Calculated properties

SrCaAg in I4mm, (110) surface, 10.7 Å film
functional: HSE06
workfunction: 2.7 eV

TaCo2Al in Fm-3m, (110) surface, 6.2 Å film
functional: PBEsol
workfunction: 4.6 eV

Pd$_{2}$LaMgGe$_{2}$, (10$\bar{1}$0)-oriented slab, thickness ≈ 8 Å, indices referred to the ordered cell, Pt substituted for the outermost Pd
functional: r2SCAN
remark: doubtful
workfunction: 3.6 eV

Ga$_{2}$Mg(0001) in P6$_{3}$/mmc, No. 194, 13.6 Å thick film
functional: optB86b-vdW
workfunction: 4.6 eV